At the transition-state theory on ωB97M-V//PBE0-D3(BJ) level, the gas-phase reaction SeH(vinyl) → SeH2 + C2H2 (remark: not checked against measurements) shows a lg(k∞/s⁻¹) at T = 200 °C of -23.2, a lg(k∞/s⁻¹) at T = 300 °C of -16.6 and a lg(k∞/s⁻¹) at T = 400 °C of -11.9.
At the transition-state theory on CCSD(T)//PBE0-D3(BJ) level, the gas-phase reaction TeH(OSiMe3) → Te + SiMe3(OH) (remark: not checked against measurements; the products need a change of spin) shows a lg(k∞/s⁻¹) at T = 200 °C of -5.4, a lg(k∞/s⁻¹) at T = 300 °C of -2.2 and a lg(k∞/s⁻¹) at T = 400 °C of 0.1.
At the transition-state theory on ωB97M(2)//PBE0-D3(BJ) level, the gas-phase reaction Zr(nBu)Cl3 → ZrHCl3 + C4H8 (C4H8: 1-butene) (remark: not checked against measurements; the saddle lies below the separated products) shows a lg(k∞/s⁻¹) at T = 200 °C of 0.2, a lg(k∞/s⁻¹) at T = 300 °C of 2.5 and a lg(k∞/s⁻¹) at T = 400 °C of 4.0.
According to transition-state theory on ωB97M(2)//PBE0-D3(BJ), the gas-phase reaction B(OtBu)3 → B(OH)(OtBu)2 + Me2C=CH2 (remark: not checked against measurements) has a lg(k∞/s⁻¹) at T = 200 °C of -12.4, a lg(k∞/s⁻¹) at T = 300 °C of -7.6 and a lg(k∞/s⁻¹) at T = 400 °C of -4.3.
According to transition-state theory on CCSD(T)//PBE0-D3(BJ), the gas-phase reaction IrHF5 → IrF4 + HF (remark: not checked against measurements; a lower saddle may have been missed) has a lg(k∞/s⁻¹) at T = 200 °C of 5.6, a lg(k∞/s⁻¹) at T = 300 °C of 7.1 and a lg(k∞/s⁻¹) at T = 400 °C of 8.1.
According to transition-state theory on PBE0-D3(BJ), the gas-phase reaction Hf(NMe2)3(OtBu) → Hf(NMe2)3(OH) + Me2C=CH2 (remark: not checked against measurements) has a lg(k∞/s⁻¹) at T = 200 °C of -14.5, a lg(k∞/s⁻¹) at T = 300 °C of -9.5 and a lg(k∞/s⁻¹) at T = 400 °C of -6.1.
At the transition-state theory on PBE0-D3(BJ) level, the gas-phase reaction Sr(OtBu)2 → Sr(OH)(OtBu) + Me2C=CH2 (remark: not checked against measurements) shows a lg(k∞/s⁻¹) at T = 200 °C of -14.8, a lg(k∞/s⁻¹) at T = 300 °C of -10.0 and a lg(k∞/s⁻¹) at T = 400 °C of -6.5.
At the transition-state theory on ωB97M(2)//PBE0-D3(BJ) level, the gas-phase reaction CoHBr → Co + HBr (remark: not checked against measurements) shows a lg(k∞/s⁻¹) at T = 200 °C of -12.6, a lg(k∞/s⁻¹) at T = 300 °C of -8.1 and a lg(k∞/s⁻¹) at T = 400 °C of -5.0.
According to transition-state theory on ωB97M-V//PBE0-D3(BJ), the gas-phase reaction Sb(iBu)3 → SbH(iBu)2 + Me2C=CH2 (remark: not checked against measurements) has a lg(k∞/s⁻¹) at T = 200 °C of -15.8, a lg(k∞/s⁻¹) at T = 300 °C of -10.6 and a lg(k∞/s⁻¹) at T = 400 °C of -6.9.
At the transition-state theory on ωB97M(2)//PBE0-D3(BJ) level, the gas-phase reaction Al(NMe2)3 → AlH(NMe2)2 + MeN=CH2 (remark: not checked against measurements) shows a lg(k∞/s⁻¹) at T = 200 °C of -6.8, a lg(k∞/s⁻¹) at T = 300 °C of -3.2 and a lg(k∞/s⁻¹) at T = 400 °C of -0.7.
According to transition-state theory on ωB97M-V//PBE0-D3(BJ), the gas-phase reaction BCl2(OEt) → BCl2(OH) + C2H4 (remark: not checked against measurements) has a lg(k∞/s⁻¹) at T = 200 °C of -14.2, a lg(k∞/s⁻¹) at T = 300 °C of -9.3 and a lg(k∞/s⁻¹) at T = 400 °C of -5.8.
According to transition-state theory on ωB97M(2)//PBE0-D3(BJ), the gas-phase reaction GeCl3(NHMe) → GeHCl3 + HN=CH2 (remark: not checked against measurements) has a lg(k∞/s⁻¹) at T = 200 °C of -23.5, a lg(k∞/s⁻¹) at T = 300 °C of -17.2 and a lg(k∞/s⁻¹) at T = 400 °C of -12.7.
At the transition-state theory on CCSD(T)//PBE0-D3(BJ) level, the gas-phase reaction BMe2(iPr) → BHMe2 + propene (remark: not checked against measurements) shows a lg(k∞/s⁻¹) at T = 200 °C of -3.3, a lg(k∞/s⁻¹) at T = 300 °C of -0.6 and a lg(k∞/s⁻¹) at T = 400 °C of 1.4.
According to transition-state theory on ωB97M-V//PBE0-D3(BJ), the gas-phase reaction Si2H6 → SiH(SiH3) + H2 (remark: not checked against measurements; the saddle lies below the separated products) has a lg(k∞/s⁻¹) at T = 200 °C of -9.0, a lg(k∞/s⁻¹) at T = 300 °C of -4.9 and a lg(k∞/s⁻¹) at T = 400 °C of -2.0.
According to transition-state theory on ωB97M-V//PBE0-D3(BJ), the gas-phase reaction GeH3(NEt2) → GeH2 + HNEt2 (remark: not checked against measurements) has a lg(k∞/s⁻¹) at T = 200 °C of -10.7, a lg(k∞/s⁻¹) at T = 300 °C of -6.5 and a lg(k∞/s⁻¹) at T = 400 °C of -3.5.
At the transition-state theory on ωB97M-V//PBE0-D3(BJ) level, the gas-phase reaction TiEtCl3 → TiHCl3 + C2H4 (remark: not checked against measurements; the saddle lies below the separated products) shows a lg(k∞/s⁻¹) at T = 200 °C of -2.8, a lg(k∞/s⁻¹) at T = 300 °C of 0.0 and a lg(k∞/s⁻¹) at T = 400 °C of 1.9.